ZrN (Fm-3m, No. 225), Br at a vacancy trap on the N sublattice, Br adjacent to 6 Zr and 12 N, including the cost of creating the N vacancy, relative to gas-phase Br2 and pure nitrogen by r2SCAN meta-GGA (remark: not checked against measurements) -> solution energy (without zero-point energy) 6.41 eV, solution energy (with zero-point energy) 6.45 eV
TiSi2 (Cmcm, No. 63), argon interstitial defect (Ar_i), most stable position, referenced to gas-phase Ar by RPBE on rescaled r²SCAN geometries (remark: not checked against measurements; the lowest interstitial has a host atom off its site, which may take a high barrier to reach; the small cell strains the interstitial, raising its energy) -> solution energy (without zero-point energy) 10.68 eV, solution energy (with zero-point energy from r2SCAN) 10.73 eV
Ti2CN (I41/amd), F trapped at a vacancy of C, F next to 6 Ti, one N atom moved from its own site to a site of C, including the vacancy's formation, F taken from HF with release of H2, removed C referred to the pure element by PBEsol on rescaled r²SCAN geometries (remark: not checked against measurements) -> solution energy (without zero-point energy) 0.10 eV, solution energy (with zero-point energy from r2SCAN) 0.04 eV
extra Ni atom in ordinary-density amorphous SiO2 built by bond switching, charge state 0, ground-state site in each structural model, averaged over models by PBEsol on r²SCAN geometries (remark: not checked against measurements; the glass is a bond-switching model) -> solution energy (against bulk Ni) 2.93 eV, solution energy (against a free Ni atom) -2.53 eV
OsAl (Pm-3m, No. 221), osmium-site manganese (Mn_Os) by optB86b-vdW on r²SCAN geometries (remark: not checked against measurements) -> solution energy (against bulk Mn and bulk Os) 0.11 eV
NbAl3 (I4/mmm), Cl trapped at a vacancy of Nb, Cl next to 8 Al, including the vacancy's formation, Cl taken from HCl with release of H2, removed Nb referred to the pure element by r²SCAN+rVV10 on rescaled r²SCAN geometries (remark: not checked against measurements) -> solution energy (without zero-point energy) 4.06 eV, solution energy (with zero-point energy from r2SCAN) 4.05 eV
RuTi (Pm-3m, No. 221), ruthenium-site scandium (Sc_Ru), element-rich limits at μi = μi(pure element) or where a vacancy formation energy reaches zero, other compounds neglected by optB86b-vdW on r²SCAN geometries (remark: not checked against measurements; may not be converged with the cell's size) -> solution energy (Ru-rich, Sc from bulk Sc) 2.48 eV, solution energy (Ti-rich, Sc from bulk Sc) 0.95 eV
HfC (Fm-3m, No. 225), hafnium-site gallium (Ga_Hf) by optB86b-vdW on r²SCAN geometries (remark: not checked against measurements) -> solution energy (against bulk Ga and bulk Hf) 5.93 eV
Pd2Si (P-62m, No. 189), carbon interstitial defect (C_i), C at the most stable site, with 2 Si and 3 Pd neighbors, relative to diamond by r2SCAN meta-GGA (remark: not checked against measurements) -> solution energy (without zero-point energy) 2.50 eV
Nb2N (P-31m, No. 162), niobium-site sodium (Na_Nb) by optB86b-vdW on r²SCAN geometries (remark: not checked against measurements) -> solution energy (against bulk Na and bulk Nb) 2.64 eV
TiB2 (P6/mmm), Ge on Ti's site, rich limits set by the pure elements or spontaneous vacancies, ignoring other compounds by PBEsol on r²SCAN geometries (remark: not checked against measurements; may not be converged with the cell's size) -> solution energy (Ti-rich, Ge from bulk Ge) 7.10 eV, solution energy (B-rich, Ge from bulk Ge) 3.72 eV
CoSi2 (Fm-3m, No. 225), iridium interstitial defect (Ir_i) by optB86b-vdW on r²SCAN geometries (remark: not checked against measurements; it pushes an atom of Co off its site) -> solution energy (against bulk Ir) -0.50 eV
an extra Cr atom in hydrogenated amorphous silicon carbonitride (SiCN:H) with 39% H, charge +1, Fermi level at mid-gap, mean over cells' lowest sites by HSE06 on r²SCAN geometries (remark: not checked against measurements; the glass is a bond-switching model) -> solution energy (against a free Cr atom) -1.14 eV
TaC (Fm-3m), I trapped at a vacancy of Ta, I next to 6 C, including the vacancy's formation, I taken from HI with release of H2, removed Ta referred to the pure element by r²SCAN+rVV10 on rescaled r²SCAN geometries (remark: not checked against measurements) -> solution energy (without zero-point energy) 10.14 eV, solution energy (with zero-point energy from r2SCAN) 10.16 eV
excess Zr atom in non-crystalline Ti38B25N37, relaxation started from the biggest holes in the network, averaged over sites by PBEsol on r²SCAN geometries (remark: not checked against measurements; a learned potential made the glass) -> solution energy (against bulk Zr) -1.67 eV
excess Ta atom in non-crystalline SiO2, charge q = +2, EF − E_VBM = Eg/2, mean of the per-cell minimum-energy sites by DD-PBE0 on r²SCAN geometries (remark: not checked against measurements; a learned potential made the glass) -> solution energy (against a free Ta atom) -3.85 eV